O_i point defect near the interface of a-ZrO2 on a-Al2O3, at a depth of 4.9 Å in amorphous Al2O3 from interface 1, bonded to 2 Al + 1 O for q = +2 and to 4 Al for q = -2
functional: HISS
remark: one site in one model; includes a wider rearrangement of the stack; the same calculation in HSE06 missed its lab check
Et − Ev (0/-2), a-ZrO2: 2.49 eV

fluorinated monoclinic HfO2(001), with 7.6 bridging F per nm², then modified (added HF: 0.9 per nm²), recoil ejection of H from the surface, PKA: H with 1 H–O bond to the surface, depth from topmost atom: 0.04 Å, E_PKA = 5.681 eV, direction: outward normal, cell: 1.06 nm², temperature: 0 K, one trajectory
functional: r2SCAN molecular dynamics
elevation of H relative to its starting height at an elapsed time of 1.79 fs: 0.53 angstrom
elevation of H relative to its starting height at an elapsed time of 4.52 fs: 1.04 angstrom
elevation of H relative to its starting height at an elapsed time of 9.25 fs: 1.54 angstrom
elevation of H relative to its starting height at an elapsed time of 16.17 fs: 2.04 angstrom

hafnium zirconium oxide (HfZrO4) (Cmmm, No. 65), substitutional Pd impurity at the Hf site (PdHf)
functional: DD-RSH-CAM
remark: a further charge may be stable
most positive stable charge: 0.00 e
lower limit of the stable charge states: -4 e

silanol-terminated SiO2(101) in the α-cristobalite structure, αOH = 4.9 OH/nm² (single silanols only), reaction O-Co(MeCp)* + H2O → O-Co(OH)* + MeCpH (co-reactant's ligand exchange; following O-H* + Co(MeCp)2 → O-Co(MeCp)* + MeCpH; the grafted Co is bonded to one O and one OH of the surface), 1.63 nm² surface cell
functional: transition-state theory on RPBE//r2SCAN+rVV10
remark: r2SCAN+rVV10 missed its lab check on barriers; a higher saddle may lie on the way; a spin crossing wasn't calculated; the reference surface relaxed to a lower form
log10 of the rate in s⁻¹ per unoccupied site for gas-phase reactant at 1 Torr crossing the barrier at 100 °C: -7.5
log10 of the rate in s⁻¹ per unoccupied site for gas-phase reactant at 1 Torr crossing the barrier at 200 °C: -5.6
log10 of the rate in s⁻¹ per unoccupied site for gas-phase reactant at 1 Torr crossing the barrier at 300 °C: -4.4
log10 of the rate in s⁻¹ per unoccupied site for gas-phase reactant at 1 Torr crossing the barrier at 400 °C: -3.5
log₁₀ of the first-order rate constant for reaction from the adsorbed state, in s⁻¹, at 100 °C: -3.8
log₁₀ of the first-order rate constant for reaction from the adsorbed state, in s⁻¹, at 200 °C: -0.3

non-crystalline In-Zn oxide of metal composition In:Zn = 5:1, O atom (neighbours In at 2.09 Å (which has 5 O), In at 2.21 Å (5 O), In at 2.25 Å (5 O), In at 2.29 Å (6 O); 2.47 Å from the defect) at an O vacancy with one H 3.4 Å away (charge -1; as H on metal; the missing O was bonded to 3 In and 1 Zn; the metals nearest to the vacant site are In at 1.7 Å, In at 2.0 Å, In at 2.4 Å, In at 2.5 Å and Zn at 3.7 Å)
functional: HSE06 on r2SCAN geometries
remark: such values missed their lab check; a learned potential made the glass; the structure isn't a minimum in HSE06; it may ionize in a larger cell; metals trap two of the electrons, and in HSE06 such forms are almost never as stable as charge +1; the sign means little, as η is near 1
¹⁷O quadrupole coupling constant (C_Q): -0.89 MHz
asymmetry ηQ of the quadrupole coupling tensor: 0.91

Ru (P63/mmc), Si-O pair (Si on Ru's site and interstitial O), 96-site supercell
functional: PBEsol on rescaled r2SCAN geometries
remark: not checked against measurements; only an order of magnitude, with no vibrational entropy
base-10 logarithm of the mass-action constant for pair formation at 100 °C (dilute solution, concentrations per host atom): 17.9
base-10 logarithm of the mass-action constant for pair formation at 400 °C (dilute solution, concentrations per host atom): 10.0

Ruddlesden-Popper form of Sr4Zr3O10, (001) film, +2% epitaxial strain, P21/c phase, ideal RP cell axes, a ≤ b
functional: PBEsol on r2SCAN+rVV10 geometries
remark: this method missed its lab check; the Ruddlesden-Popper cell can't hold tilts that may lower it
a-axis high-frequency permittivity ε∞: 4.45
ion-clamped dielectric constant along b: 4.45
ε∞ along c: 4.41

amorphous InGaZnO4 (cooled at 3 K/ps), O atom (neighbours Zn at 1.92 Å (which has 4 O), In at 2.07 Å (4 O), In at 2.12 Å (6 O), Zn at 2.16 Å (3 O); 2.67 Å from the defect) at an O vacancy with one H 2.2 Å away (charge -1; as H on metal; the missing O was bonded to 1 In, 1 Ga and 2 Zn; the metals nearest to the vacant site are Ga at 1.7 Å, Zn at 1.8 Å, Zn at 2.3 Å, In at 2.4 Å and Zn at 2.9 Å)
functional: r2SCAN ΔSCF
remark: not checked against measurements; a learned potential made the glass; metals trap two of the electrons, and in HSE06 such forms are almost never as stable as charge +1; without the cell's charged background, about 0.2 eV higher per unit of positive charge
O 1s BE shift vs. mean O BE of the defect-free film: -0.08 eV

hexagonal La2O3 (P-3m1), F on O's site next to N on O's site, charge -1, spin 1/2, on the O site with 6 La at a mean 2.73 Å and the O site with 4 La at a mean 2.39 Å, about Cs symmetry, nucleus: La with 1 N at 2.33 Å, 5 O at 2.35 to 2.89 Å and 1 F at 2.82 Å, 3.73 Å from the atom with the most spin, mean of 2 alike
functional: HSE06
remark: this charge is never the stable one; the defect's images may have set the spin's place
Voronoi atomic spin population ρ: 0.043 electrons
site-projected net spin of p character (PAW sphere): 0.001 electrons
d-orbital spin population in the atom's PAW sphere: 0.018 electrons
f-orbital spin population in the atom's PAW sphere: 0.006 electrons

aluminum nitride (AlN) (P63mc, No. 186), ordered alloy with scandium at a site fraction x = 1/4 on the aluminum sublattice, wurtzite, charge-neutral Al3ScN4 supercell, space group P3m1, Sc occupying entire (0001) planes
functional: r2SCAN
remark: a metastable form, as the cell has a lower one with no load; good to about 1 Å³
ΔV per Sc atom vs. the undoped host: 7.6 Å³

N2H4(ads) → NH2NH(ads) + H(ads) on Ir(211) at a NH precoverage of 9.1 nm⁻², surface cell area 1.09 nm²
functional: harmonic transition-state theory on rev-vdW-DF2
remark: this method missed its lab check on clean surfaces' barriers; the layer rearranges into a higher form than its reference, and a lower one may exist; any barrier to entering the layer is left out
common logarithm of the reaction probability per surface collision from the gas phase at 300 °C, layer blocking not included: -3.3

bare m-ZrO2(001) surface, ordered monolayer of the phosphonic acid C18H39O3P (R-PO(OH)2 → RPO3H* + H*, R = octadecyl, H* on a surface anion), coverage 3.73 molecules nm⁻², 1 per surface cell
functional: r2SCAN+rVV10 on rev-vdW-DF2 geometries
remark: not checked against measurements; the surface may rebuild to a lower form; includes a rearrangement of the surface
energy of reaction per attached molecule starting from the unfunctionalised substrate and the gas (negative if downhill): -5.04 eV

Co (Fm-3m, No. 225), one sulfur atom captured by a single vacancy, FM
functional: PBEsol on rescaled RPBE geometries
remark: not checked against measurements; it has a very soft mode at the vacancy, so its vibrations are rough
base-10 logarithm of the number of vacancies per host atom needed to bind half of the sulfur atoms at 100 °C: -47.4
base-10 logarithm of the number of vacancies per host atom needed to bind half of the sulfur atoms at 400 °C: -27.5
base-10 logarithm of the number of vacancies per host atom needed to bind half of the sulfur atoms at 800 °C: -18.2

S on Si's site near the interface of SiO2 on Si0.75Ge0.25(001) strained to Si, Si0.75Ge0.25 side of interface 1, d = 3.9 Å
functional: HSE06
remark: one site in one model; shallow levels aren't counted
charge state with minimum formation energy at the Si0.75Ge0.25 VBM: 1 e
most stable defect charge when the Fermi energy is at the bottom of the Si0.75Ge0.25 conduction band: 0.00 e

cleavage of the Si–O bond by HF in water for the Si(OH)F2-OSiH3 cluster model of SiO2, without additional explicit water molecules, etchant 1 mol L⁻¹, associative route
functional: LC-ωPBE-D3(BJ)/SMD//B3LYP-D4
remark: this method missed its lab check
reactant-complex free energy at 25 °C, referenced to the free reactants: 9.8 kJ mol⁻¹
Gibbs free energy of the first transition state (Si-F bond formation and H transfer) relative to the separated reactants at 25 °C: 96.1 kJ mol⁻¹
free energy of intermediate 1 (adduct) at 25 °C with respect to the separated reactants: 6.2 kJ mol⁻¹
Gibbs free energy of the second transition state (H transfer) relative to the separated reactants at 25 °C: 91.7 kJ mol⁻¹
relative Gibbs energy of the adduct INT2 (25 °C, separated reactants as zero): 21.3 kJ mol⁻¹
relative Gibbs energy of the post-reaction complex (25 °C, separated reactants as zero): 4.6 kJ mol⁻¹

HfSiO4 (I41/amd, No. 141), Al–Ti defect pair (AlSi–TiHf), defect charge of -1
functional: r2SCAN
remark: such values missed their lab check
initial-state O 1s core-level binding energy shift relative to the pristine crystal for an atom 2.9 Å from the defect center: -0.96 eV
initial-state O 1s core-level binding energy shift relative to the pristine crystal for an atom 3.7 Å from the defect center: -0.34 eV
initial-state O 1s core-level binding energy shift relative to the pristine crystal for an atom 3.9 Å from the defect center: -0.30 eV
initial-state Si 2p core-level binding energy shift relative to the pristine crystal for an atom 4.1 Å from the defect center: -0.35 eV

non-crystalline Ga-Zn oxide of metal composition Ga:Zn = 5:1, O atom (bonded to 3 Ga; to 4 Ga without the defect; 2.87 Å from the defect) at an O vacancy holding one H (charge +1; as H on metal; the missing O was bonded to 3 Ga and 1 Zn; nearest metals Ga at 1.7 Å, Ga at 2.1 Å, Ga at 2.3 Å, Zn at 2.8 Å and Ga at 3.5 Å)
functional: HSE06 on r2SCAN geometries
remark: such values missed their lab check; a learned potential made the glass
¹⁷O quadrupole coupling constant (C_Q): -3.54 MHz

structurally amorphous Ru50Nb50, melt-quench model, fixed atomic positions
functional: r2SCAN + Kubo-Greenwood on PBEsol geometries
remark: this method missed its lab check on glasses; a learned potential made the glass
residual electrical resistivity ρ_res: 123 μΩ-cm

tantalum nitride (TaN) (P-6m2, No. 187), I diffusing interstitially, at rest I takes a site of N and pushes that atom out, at the highest saddle for diffusion within the (001) plane, I next to 4 N and 4 Ta, host N/Ta displaced off the lattice sites
functional: r2SCAN
lowest of the three local vibrational mode energies of I (host atoms fixed): 20 meV
energy quantum of the second-highest of the three localised iodine vibrations with the host held fixed: 34 meV
energy of the highest of the three local vibrational modes of I in a frozen host lattice: 40 meV

ZnO(10-10) (wurtzite), fluorinated, 11.9 F per square nanometre, surface Zn atom (bonded to 2 F and O, and to Cl of the adsorbate; 1.3 Å below the adsorbate-free surface's top heavy atom) beside reacted BCl3 (split into BCl2 (on O) and Cl (on Zn)), surface coverage 0.75 nm⁻²
functional: r2SCAN+rVV10
remark: the surface is metastable, as it has a lower form; other products may be lower
smallest bonded Zn–F distance: 1.94 angstrom
largest bonded Zn–F distance: 2.14 angstrom
bonded Zn–O distance: 2.04 angstrom
d(Zn–Cl_ads): 2.36 angstrom

beta-Ga2O3, substitutional Si impurity at the O site (SiO), 3-coordinated O site next to two Ga_tet, uncharged, Si off-site in the optimized geometry
functional: r2SCAN
shortest Si–O distance among the neighbors of Si and of its initial site: 1.79 angstrom
longitudinal spring constant between silicon and its nearest oxygen atom among the neighbors of its relaxed and initial positions: 10.7 eV/Å²
distance r(Si–Ga) to the 3 nearest Ga atoms adjacent to Si or to its site before relaxation: 2.22 angstrom
Si–Ga stretching force constant for the 3 nearest Ga atoms among the neighbors of Si and of its initial site: 14.5 eV/Å²

H-terminated Si(100)-(2×1) (one H per dimer atom), band of the Hf-N stretch of N bonded to two C and Hf (mixed with the rock of CH3 bonded to C; 3 modes per cell) at the reacting site after the step Si-H* + Hf(NEtMe)4 → Si-Hf(NEtMe)3* + HNEtMe, cell area 1.2 nm²
functional: r2SCAN+rVV10
remark: the product may have lower forms
intensity-weighted average harmonic wavenumber: 580 1/cm
harmonic frequency with H replaced by D: 504 1/cm

intermediate in the gas-phase exchange of ligands between TaI5 and BCl3 to give TaClI4 and BCl2I, spin multiplicity 1, containing both the breaking and the forming bonds
functional: r2SCAN-D4//ωB97X-D3(BJ)
remark: not checked against measurements
enthalpy at 298 K with respect to the infinitely separated reactants: 14.3 kJ mol⁻¹

rutile TiO2 (P42/mnm), Mo on Ti's site, charge +1, spin 1/2, about Cs symmetry, nucleus: Ti with 6 O at 1.93 to 2.01 Å, 3.61 Å from the atom with the most spin, mean of 2 alike
functional: HSE06
remark: not checked against measurements; its structure isn't quite that of the measured centre
quadrupole coupling constant eQV_zz/h for titanium-47: -18.7 MHz
asymmetry of the EFG tensor: 0.37